DFT results

compound, space group, case, functional, remark, result
tetragonal AlTi8, I4/mmm, "tantalum at the titanium position (next to 2 Al and 10 Ti), substituted fraction x = 1/24", HSE, -, density of states within about 0.4 eV of the Fermi level 0.744 states/eV per atom
cubic Cu3SbS4, P-43m, "platinum at the copper position, substituted fraction x = 1/12", r²SCAN, -, lattice constant a 5.391 Å; mean distance from the doped site to its 4 nearest neighbours 2.331 Å; change in volume per atom 1.029 %
tetragonal anhydrous magnesium sulfate (MgSO4), I-4, "(100) surface, film thickness 13.1 Å", r²SCAN, -, electron affinity 3.0 eV
tetragonal Al2Ag4La, I4/mmm, "(100) surface, film thickness 3.5 Å", MS-B86bl, doubtful: it includes the strain energy of another functional's geometry, surface energy 1.1 J/m2
monoclinic Al3GaN2P2, Cm, -, r²SCAN, -, volume 15 Å³/atom
Ti4AlCN2, P63/mmc, -, r²SCAN, -, density of states within about 0.4 eV of the Fermi level 0.393 states/eV per atom
monoclinic Al6InYN8, Pm, "neutral aluminum-site vacancy (site 2 of 6), supercell size: 32 atoms, reference: pure elements", SCAN, doubtful: it includes the strain energy of another functional's geometry, formation energy 8.2 eV
tetragonal Cu2BeSiSe4, I-42m, "arsenic at the selenium position, doped with 5% arsenic", GGA-PBEsol, "doubtful: the moment doesn't fit the electron count, so bands are partly filled on this k-mesh", net spin moment of the cell 0.637 μB; largest spin moment on one atom 0.080 μB
orthorhombic Ti5GeSi2, Ama2, -, r²SCAN, -, lattice constant a 5.143 Å; lattice constant b 7.483 Å; lattice constant c 12.94 Å
tetragonal Cu4Ag2Ni, I4mm, -, EAM (force field), doubtful: it relaxed to a cell whose proportions differ from the given one's by over 8%; without LO-TO splitting, highest zone-center phonon 248 cm-1
orthorhombic Zn3CdS3Se, Amm2, "antimony at the sulfur position (next to 4 Zn), substituted fraction x = 1/12", r²SCAN, -, lattice constant a 3.943 Å; lattice constant b 7.889 Å; lattice constant c 11.42 Å; mean distance from the doped site to its 4 nearest neighbours 2.604 Å; change in volume per atom 2.175 %
monoclinic Ag4K4Rb4AsP3, Cm, -, GAM, -, calculated band gap 1.2 eV
monoclinic NiCo3Ge8, C2, "neutral native germanium interstitial, supercell size: 36 atoms, reference: pure elements", r²SCAN, -, formation energy 3.1 eV
monoclinic In10N2AsP5Sb2, Pm, -, r²SCAN, -, density of states within about 0.4 eV of the Fermi level 0.078 states/eV per atom
Ba3In2O5Se, P4/mmm, -, GW (G0W0 from r2SCAN), -, calculated widest gap near the Fermi level 1.947 eV; calculated gap between filled and empty levels 1.947 eV
tetragonal BiYBa, I4/mmm, -, GGA-PBEsol, -, density of states within about 0.2 eV of the Fermi level 1.459 states/eV per atom
trigonal Al2ZrHf3, P-3m1, -, r²SCAN, -, transverse speed of sound in a polycrystal 2.622 km/s; elastic Debye temperature 320.1 K
monoclinic WZn2O4, C2/c, "(001) surface, film thickness 6.5 Å", GGA-PBEsol, "doubtful: the cells may differ in a second way, such as a distortion that only some of them made, so their differences needn't come from the stated change", surface energy 0.8 J/m2
tetragonal NiCs2Br5, I4mm, "(100) surface, film thickness 11.3 Å", r²SCAN, -, magnetic moment 0.1 μB/atom
rock-salt GaTe, Fm-3m, "Bi substituting for Ga, 1 in 27", HSE, doubtful, substitution energy 0.6 eV
trigonal Pt3SeTe5, P31m, -, GGA-PBEsol, -, elastic constant C33 60.14 GPa; elastic constant C44 36.12 GPa; Poisson's ratio (Hill average) 0.256; longitudinal speed of sound in a polycrystal 3.337 km/s; transverse speed of sound in a polycrystal 1.911 km/s; elastic Debye temperature 220.2 K
tetragonal InFeHf2, P4/mmm, "cobalt at the iron position, doped with 12.5% cobalt", PBEsol+DMFT, -, largest lasting moment of a d shell in the paramagnet 0.599 μB; largest instantaneous moment of a d shell 1.708 μB
Ti6CSb2, Fm-3m, "(111) surface, 4.8 Å film", HSE, doubtful, calculated smallest direct gap 0.299 eV
Ba2P, Fd-3m, "(001) surface, 16.4 Å film", PBEsol+D3(BJ)-ATM, -, surface energy 0.5 J/m2
rhombohedral OsLi2Cl6, R-3, "nanosheet, 1-layer-thick film", TM, -, magnetic moment 0.2 μB/atom
monoclinic Al3GaP2Sb2, Cm, -, HSE, -, calculated widest gap near the Fermi level 1.232 eV; calculated gap between filled and empty levels 1.232 eV
Mg3Zn4Se7, R3m, -, HISS, -, calculated widest gap near the Fermi level 3.040 eV; calculated gap between filled and empty levels 3.040 eV
Ti4FeCoIn2, P-1, -, PET-OMat-S (machine-learned potential), -, shear modulus (Hill average) 35.38 GPa; Young's modulus (Hill average) 94.66 GPa; highest zone-centre vibration of the computed cell 286.9 cm⁻¹; energy of mixing from Ti2CoIn and Ti2FeIn in the C2/m structure 4.404 meV/atom; Poisson's ratio (Hill average) 0.338; longitudinal speed of sound in a polycrystal 4.683 km/s
orthorhombic Au7PdRh, Imm2, -, MACE-MPA-0 (machine-learned potential), -, volume 17 Å³/atom
monoclinic Ge5Si11, Cm, "neutral silicon-site vacancy (site 3 of 11), 32-atom host supercell, Ge-rich regime", PET-MAD-S 1.6 (machine-learned potential), doubtful: a label or description may not fit the structure that was computed, formation energy 3.1 eV
orthorhombic hafnium pentatelluride (HfTe5), Cmcm, "bismuth at the hafnium position, substituted fraction x = 1/6", r²SCAN, doubtful: it includes the strain energy of another functional's geometry, substitution energy 3.4 eV
monoclinic NiZr2Ge2, C2/m, "cobalt at the nickel position, substituted fraction x = 1/6", HSE, -, substitution energy 0.8 eV